Crystal & Space group & Functional & Result \\
\hline
ordered Sn$_{0.5}$Si$_{0.5}$O$_2$ & #2 & r²SCAN & volume 11.8 Å³ per atom \\
Fe$_2$Co$_3$Al & #139 & r²SCAN & formation energy -0.34 eV per atom \\
Mg$_4$Al$_{11}$Ge$_4$BN$_{20}$ & #1 & r²SCAN & formation energy -1.20 eV per atom \\
Tl$_2$(HF$_2$)F & #71 & rev-vdW-DF2 & net magnetic moment 0.00 μB per atom \\
La$_2$TiNbO$_3$N$_3$ & #146 & r2SCAN, of the electrons alone, at long wavelengths & birefringence 0.416; refractive index 2.935 \\
Ni5MnTi2O12 & R3 & r2SCANh & computed least direct gap 2.02 eV; density 5.53 g/cm³; energy above competing phases 24 meV/atom \\
Mn$_2$HF$_3$ & #63 & r2SCAN+U & net magnetic moment 0.00 μB per atom \\
Ba$_5$B$_4$O$_{10}$F$_2$ & #15 & r²SCAN & formation energy -3.16 eV per atom \\